Computed values

| compound | symmetry | system | method | remark | result |
|---|---|---|---|---|---|
| Ba3Fe2CuO8 | Pmmm | - | WC | - | density of states within about 0.4 eV of the Fermi level 0.269 states/eV per atom; spin polarisation near the Fermi level -22.59 %; largest spin moment on one atom 3.119 μB |
| tetragonal Sc8Fe3RuPd4 | I4/mmm | under 6 GPa | GGA-PBEsol | - | density of states within about 0.4 eV of the Fermi level 0.415 states/eV per atom |
| monoclinic ordered NbSe0.5S0.5 | Cm | -2% biaxial strain parallel to (001) | MS-B86bl | - | density of states within about 0.4 eV of the Fermi level 0.625 states/eV per atom |
| Ti2MnCdC | I4/mmm | on the lattice of Sc2MnCdC | HSE12s | - | density of states within about 0.4 eV of the Fermi level 0.404 states/eV per atom; spin polarisation near the Fermi level 14.92 %; largest spin moment on one atom 3.853 μB |
| hexagonal V5Ge3 | P63/mcm | - | r2SCAN meta-GGA | doubtful | density of states within about 0.4 eV of the Fermi level 0.693 states/eV per atom; spin polarisation near the Fermi level 13.70 %; largest spin moment on one atom 1.117 μB |
| orthorhombic VNiSi | Pnma | shear strain of +1.5% between the [001] and [100] directions | TASK | - | density of states within about 0.4 eV of the Fermi level 0.699 states/eV per atom |
| monoclinic ordered SrMgZn0.5Hg1.5Si2 | Cm | - | PBEsol+D3 | - | density of states within about 0.4 eV of the Fermi level 0.209 states/eV per atom |
| triclinic WSeTe | P-1 | P-1-ordered | rev-vdW-DF2 | doubtful: the average over energy may be far from the value at the Fermi level itself, and can even change the other way | density of states within about 0.4 eV of the Fermi level 0.269 states/eV per atom |